{"formula": "NbZn3Pt4", "sg": "I4/mmm", "xc": "PBEsol", "D(E) averaged from about 0.4 eV below to about 0.4 eV above EF [states/eV per atom]": 0.639, "G_Hill [GPa]": 63.03, "VRH-averaged elastic modulus E [GPa]": 172.1, "frequency of the highest optical mode at Γ in the computed cell [cm-1]": 226.3, "ΔE_mix vs. P4/mmm NbPt and P4/mmm ZnPt [meV atom⁻¹]": 153.9, "νH": 0.365}